Calculated properties

Compound  Functional  Remark  Result
P-doped puckered GeSe monolayer, P on the Se sublattice, free-standing  r2SCAN+rVV10  -  stable charge state at midgap Fermi level -1 e
electron-impact cracking of SiCl$_3$Br gas to SiCl$_3$⁺ + Br + 2e⁻  CCSD(T)//ωB97X-D3(BJ)  not checked against measurements  thermochemical threshold E$_{th}$(0 K) 11.74 eV
gas-phase ion-pair formation e⁻ + GaCl2(NMe2) → GaCl2⁻ + NMe2⁺ + e⁻  ωB97M-V//ωB97X-D3(BJ)  not checked against measurements; a ground state's spin is unsure; the ion is taken intact, though it has a lower isomer  thermochemical threshold E$_{th}$(0 K) 8.84 eV
the reaction CH3N(C)CH* → CH3NC* + CH* on Ru(0001)  rev-vdW-DF2  not checked against measurements  reaction energy for separately adsorbed reactants and products -0.71 eV